Calculated properties

tetragonal NiCu8 in I4/mmm
functional: PET-OMat-S (machine-learned potential)
remark: without LO-TO splitting
highest zone-center phonon: 230 cm⁻¹

Sr2Cu3Al6 in P-62m, (10-10) surface, 6.7 Å film
functional: HSEsol+SOC
remark: doubtful
density of states within about 0.2 eV of the Fermi level: 0.275 states/eV per atom

rhombohedral CrTi2ZrN4(11-20) slab in R3m, 6.1 Å film
functional: PBEsol
surface energy: 2.74 J/m²

monoclinic BaCuBiSe3(010) slab in P2_1/m, 8.3 Å film
functional: PBEsol
ionization energy: 4.54 eV

rhombohedral Ba6Ni5O15 in R32
functional: GW (G₀W₀@HSE06)
calculated widest gap near the Fermi level: 3.426 eV
calculated gap between filled and empty levels: 3.426 eV

tetragonal La10Sn4O3 in I4/mmm, neutral lanthanum vacancy defect (VLa) (site 3 of 4), 34-atom cell
functional: optB88-vdW
density of states within about 0.4 eV of the Fermi level: 0.863 states/eV per atom

Sr5Bi2O2 in P4/mmm, Cl substituting for O, 1 in 8
functional: HSE06
calculated widest gap near the Fermi level: 1.299 eV
calculated gap between filled and empty levels: 0.000 eV

tetragonal AgFe2GaTe4 in I-42m, rhodium at the iron position (RhFe), 1 in 8
functional: r2SCAN
lattice constant a: 6.166 Å
lattice constant c: 12.27 Å
mean distance from the doped site to its 4 nearest neighbours: 2.622 Å
change in volume per atom: -0.432 %

tetragonal AgCuAl3 in I4mm, neutral silver vacancy defect (VAg), 45-atom cell
functional: r2SCAN
remark: doubtful
density of states within about 0.4 eV of the Fermi level: 0.328 states/eV per atom

monoclinic Pt6Ag5(100) slab in C2/m, 14.7 Å film
functional: vdW-DF-C09
remark: doubtful: it includes the strain energy of another functional's geometry
surface energy: 2.35 J/m²

trigonal In3GaTe2Se2 in P3m1, neutral selenium vacancy defect (VSe) (site 1 of 4), 48-atom cell, from the pure elements
functional: HSE06+D3(BJ)
remark: doubtful: it includes the strain energy of another functional's geometry
formation energy: 3.23 eV

monoclinic CrPd2Au6 in C2/m
functional: r2SCAN
remark: not the ground state
magnetic moment: 0.47 μB per atom